First-principles data

- bcc Mo Σ19 (116)[1-10] symmetric tilt grain boundary containing Ar, 1 solute atom per 0.61 nm²: DFT-PBEsol (remark: the same calculation in r2SCAN missed its lab check) segregation energy at the most stable site, relative to a substitutional site in bulk Mo (negative = favorable segregation) -2.44 eV